bare, unpassivated (001) surface of the monoclinic polymorph of HfO2, F atom (in F4Mo; bonded to Mo, and to 2 Hf of the surface) of reacted MoF6 (split into F4Mo (on Hf and O) and 2 × F (on Hf)), at a coverage of 0.95/nm² by r²SCAN ΔSCF on r²SCAN+rVV10 geometries (remark: not checked against measurements; the surface is metastable, as it has a lower form; other products may be lower) -> core-level F 1s binding-energy shift (relative to F bonded to Mo in gaseous MoF6) -1.57 eV, initial-state part of the F 1s shift (relative to F bonded to Mo in gaseous MoF6) -0.55 eV, final-state (screening) part of the F 1s shift (relative to F bonded to Mo in gaseous MoF6) -1.02 eV
clean MgO(100) slab, F atom (bonded to Cl) of intact adsorbed ClF3, at a coverage of 0.71/nm² by HSE06 ΔSCF on r²SCAN+rVV10 geometries (remark: not checked against measurements; at best metastable, as a reacted form is lower; less sure, as electrons probably drifted into a level that the hole pulls down) -> core-level F 1s binding-energy shift (relative to F bonded to Cl in gaseous ClF3, 1.61 Å from its heavy neighbour) -6.53 eV